r2SCAN+rVV10 shifted to the HSE06 gap gives C11H20AuClN2 (space group C2/c) a lowest photon energy with direct absorption coefficient α_dir ≥ 1 μm⁻¹ of 5.37 eV, a computed excess of the optical onset over the energy gap of 0.07 eV, a lowest photon energy with direct absorption coefficient α_dir ≥ 10 μm⁻¹ of 5.37 eV, an absorption coefficient at 589 nm from direct transitions of 0.00 per μm and an ideal PCE at 0.5 μm absorber thickness (direct transitions only) of 0.0 %.

r2SCAN shifted to the HSE06 gap gives trigonal ScGaTeO6 (space group P-31c) a lowest photon energy with direct absorption coefficient α_dir ≥ 1 μm⁻¹ of 5.39 eV, a computed excess of the optical onset over the energy gap of 0.13 eV, a lowest photon energy with direct absorption coefficient α_dir ≥ 10 μm⁻¹ of 5.76 eV, an absorption coefficient at 589 nm from direct transitions of 0.00 per μm and an ideal PCE at 0.5 μm absorber thickness (direct transitions only) of 0.0 %.

r2SCAN+rVV10 shifted to the HSE06 gap gives C22H14 (space group P21) a lowest photon energy with direct absorption coefficient α_dir ≥ 1 μm⁻¹ of 3.02 eV, a computed excess of the optical onset over the energy gap of 0.05 eV, a lowest photon energy with direct absorption coefficient α_dir ≥ 10 μm⁻¹ of 3.19 eV, an absorption coefficient at 589 nm from direct transitions of 0.00 per μm and an ideal PCE at 0.5 μm absorber thickness (direct transitions only) of 4.4 %.

r2SCAN shifted to the HSE06 gap predicts that triclinic K2B10O14(OH)4·H2O (space group P-1) has a lowest photon energy with direct absorption coefficient α_dir ≥ 1 μm⁻¹ of 8.27 eV, a computed excess of the optical onset over the energy gap of 0.53 eV, a lowest photon energy with direct absorption coefficient α_dir ≥ 10 μm⁻¹ of 8.72 eV, an absorption coefficient at 589 nm from direct transitions of 0.00 per μm and an ideal PCE at 0.5 μm absorber thickness (direct transitions only) of 0.0 %.

r2SCAN shifted to the HSE06 gap predicts that Be2SiO4 (space group R-3) has a lowest photon energy with direct absorption coefficient α_dir ≥ 1 μm⁻¹ of 8.21 eV, a computed excess of the optical onset over the energy gap of 0.32 eV, a lowest photon energy with direct absorption coefficient α_dir ≥ 10 μm⁻¹ of 9.39 eV, an absorption coefficient at 589 nm from direct transitions of 0.00 per μm and an ideal PCE at 0.5 μm absorber thickness (direct transitions only) of 0.0 %.

r2SCAN shifted to the HSE06 gap predicts that NaZn2GaO4 (space group I-42m) has a lowest photon energy with direct absorption coefficient α_dir ≥ 1 μm⁻¹ of 3.39 eV, a computed excess of the optical onset over the energy gap of 0.04 eV, a lowest photon energy with direct absorption coefficient α_dir ≥ 10 μm⁻¹ of 4.05 eV, an absorption coefficient at 589 nm from direct transitions of 0.00 per μm and an ideal PCE at 0.5 μm absorber thickness (direct transitions only) of 1.7 %.

r2SCAN shifted to the HSE06 gap predicts that SbOF3 (space group P212121) has a lowest photon energy with direct absorption coefficient α_dir ≥ 1 μm⁻¹ of 4.52 eV, a computed excess of the optical onset over the energy gap of 0.36 eV, a lowest photon energy with direct absorption coefficient α_dir ≥ 10 μm⁻¹ of 5.40 eV, an absorption coefficient at 589 nm from direct transitions of 0.00 per μm and an ideal PCE at 0.5 μm absorber thickness (direct transitions only) of 0.0 %.

r2SCAN shifted to the HSE06 gap predicts that orthorhombic Sr2ErCu2GaO7 (space group Ima2) (remark: 4f levels left out) has a lowest photon energy with direct absorption coefficient α_dir ≥ 1 μm⁻¹ of 3.55 eV, a computed excess of the optical onset over the energy gap of 0.74 eV, a lowest photon energy with direct absorption coefficient α_dir ≥ 10 μm⁻¹ of 3.58 eV, an absorption coefficient at 589 nm from direct transitions of 0.00 per μm and an ideal PCE at 0.5 μm absorber thickness (direct transitions only) of 0.8 %.